{"compound": "NaSr3Sb2H", "space_group": "#71", "method": "BEEF-vdW", "theoretical smallest direct gap [eV]": 1.082}
{"compound": "YSc4AlN6", "space_group": "#6", "system": "substitutional Pb on the Sc site (PbSc) (site 4 of 4), 1 in 16", "method": "optB88-vdW", "remark": "doubtful: it includes the strain energy of another functional's geometry", "substitution energy [eV]": 7.4}
{"compound": "Sr2PtH6", "space_group": "#64", "system": "neutral missing Sr atom (VSr), 36-atom cell", "method": "DFT-r2SCAN", "mean outward shift of the defect site's first shell of neighbours [Å]": 0.216, "largest shift of a host atom [Å]": 0.313}
{"compound": "PdZrWSe6", "system": "sheet", "method": "DFT-r2SCAN", "remark": "doubtful", "work function [eV]": 5.7}
{"compound": "IrPd", "space_group": "#70", "method": "mBEEF", "density of states within about 0.4 eV of the Fermi level [states/eV per atom]": 1.054}
{"compound": "SrPbSe2", "space_group": "R-3m", "system": "(11-20) surface, 4.4 Å film", "method": "MS0", "remark": "doubtful: it includes the strain energy of another functional's geometry", "surface energy [J/m²]": 0.4}
{"compound": "Ti5Se4", "space_group": "I4/m", "system": "Fe substituting for Ti (12-fold site), 1 in 15", "method": "DFT-PBEsol", "substitution energy [eV]": 0.9}
{"compound": "Ti3Pd2", "space_group": "P4/mmm", "method": "rMS-RPBEl", "density of states within about 0.2 eV of the Fermi level [states/eV per atom]": 0.975, "spin polarisation near the Fermi level [%]": 8.20, "largest spin moment on one atom [μB]": 0.565}
{"compound": "Mg3Zn4S2Se5", "space_group": "#160", "method": "HSE12s", "theoretical widest gap near the Fermi level [eV]": 2.804, "theoretical gap between filled and empty levels [eV]": 2.804}
{"compound": "Hf3GaN", "space_group": "Cmcm", "system": "neutral Hf vacancy (15-fold site), 30-atom cell, from the pure elements", "method": "PET-OMAD-S (machine-learned potential)", "formation energy [eV]": 3.0}
{"compound": "LaN2(010) surface", "space_group": "#15", "system": "4.1 Å film", "method": "DFT-PBEsol", "work function [eV]": 2.4}
{"compound": "Ti3Ta2NbRu6", "space_group": "#107", "system": "neutral missing Ti atom (VTi) (site 3 of 3), 24-atom cell", "method": "r2SCAN-L", "density of states within about 0.4 eV of the Fermi level [states/eV per atom]": 0.621}
{"compound": "Hg5ZnS3Se3", "space_group": "#156", "system": "substitutional Sb on the Se site (SbSe) (site 1 of 3), 1 in 9", "method": "vdW-DF-cx", "theoretical gap between filled and empty levels [eV]": 0.000}
{"compound": "MnPd3", "space_group": "#194", "system": "neutral missing Pd atom (VPd), 24-atom cell", "method": "DFT-r2SCAN", "mean outward shift of the defect site's first shell of neighbours [Å]": -0.034, "largest shift of a host atom [Å]": 0.055}
{"compound": "CaPdZn2Ge", "space_group": "#5", "system": "substitutional Au on the Zn site (AuZn) (5-fold site), 1 in 10", "method": "SOGGA", "remark": "doubtful: the cells may differ in a second way, such as a distortion that only some of them made, so their differences needn't come from the stated change", "density of states within about 0.4 eV of the Fermi level [states/eV per atom]": 0.425}
{"compound": "BaCu2P4", "space_group": "#139", "method": "DFT-r2SCAN", "lattice constant a [Å]": 6.616, "lattice constant c [Å]": 6.054, "density [g/cm³]": 4.866, "mean distance to the nearest neighbour [Å]": 2.420, "mean distance from Cu to its 4 nearest neighbours [Å]": 2.299}
{"compound": "CaPtN", "space_group": "P42/mmc", "system": "neutral N interstitial, 24-atom cell", "method": "DFT-r2SCAN", "largest shift of a host atom [Å]": 0.292}
{"compound": "TaMn2S6", "space_group": "#12", "system": "sheet, 2 layers", "method": "DFT (LDA)", "remark": "doubtful: the k-mesh, or the interpolation on it, may be too coarse", "magnetic moment [μB per atom]": 0.6}
{"compound": "MgMnBi2S4Cl2", "space_group": "#12", "system": "neutral H interstitial (H(i)), 30-atom cell, from the pure elements", "method": "DFT-HSE06", "remark": "not the ground state", "formation energy [eV]": 1.9}
{"compound": "CdSn2Te3", "space_group": "#139", "system": "neutral missing Cd atom (VCd), 30-atom cell, from the pure elements", "method": "PET-OMat-S (machine-learned potential)", "formation energy [eV]": 0.5}
{"compound": "Ag3PS4", "space_group": "#31", "system": "substitutional Bi on the Ag site (BiAg) (site 1 of 2), 1 in 12", "method": "DFT-HSE06", "remark": "doubtful: it includes the strain energy of another functional's geometry", "substitution energy [eV]": 1.2}
{"compound": "Zr5VRu4", "space_group": "#123", "method": "PBEsol+DMFT", "remark": "not the ground state", "largest lasting moment of a d shell in the paramagnet [μB]": 1.826, "largest instantaneous moment of a d shell [μB]": 2.499}
{"compound": "TiSi2O6", "space_group": "#9", "method": "MACE-MPA-0 (machine-learned potential)", "volume [Å³ per atom]": 16}
{"compound": "ZrV4Mo", "space_group": "#216", "system": "neutral missing Mo atom (Va(Mo)), 24-atom cell, from the pure elements", "method": "DFT-HSE06", "remark": "doubtful: it includes the strain energy of another functional's geometry", "formation energy [eV]": 4.8}
{"compound": "Y3NiZn2Al3", "space_group": "P-62m", "system": "(10-10) surface, 6.0 Å film", "method": "DFT-HSE06", "theoretical band gap [eV]": 0.0}
{"compound": "BiSb3S3Te3", "space_group": "Pm", "system": "sheet, 2 layers", "method": "HISS+SOC", "theoretical smallest direct gap [eV]": 0.820}
{"compound": "Co8Al(110) surface", "space_group": "#139", "system": "10.5 Å film", "method": "DFT-r2SCAN", "mean distance to the nearest neighbour [Å]": 2.442, "distance between the film's outermost nuclei [Å]": 8.788, "shortest distance between two atoms [Å]": 2.416}
{"compound": "Ta2Nb2C3", "system": "(11-20) film, about 8 Å thick (on the ordered crystal's own axes)", "method": "DFT-HSE06", "work function [eV]": 3.7}
{"compound": "Hf2MoPd", "space_group": "#123", "system": "substitutional Pb on the Mo site (PbMo), 1 in 8", "method": "PET-OMat-S (machine-learned potential)", "substitution energy [eV]": 1.0}
{"compound": "Au6Cu5In", "system": "(001) film, about 13 Å thick ({110} on the underlying cubic axes), with Ag for the outermost Au", "method": "DFT-HSE06", "density of states within about 0.2 eV of the Fermi level [states/eV per atom]": 0.218}
{"compound": "Mn2CoSb(110) surface", "space_group": "#216", "system": "8.3 Å film", "method": "DFT-r2SCAN", "remark": "doubtful: it includes the strain energy of another functional's geometry", "surface energy [J/m²]": 0.3}
{"compound": "HfZrTaSe6", "space_group": "#156", "system": "substitutional Te on the Se site (TeSe) (site 2 of 6), 1 in 24", "method": "DFT-r2SCAN", "density of states within about 0.4 eV of the Fermi level [states/eV per atom]": 0.272}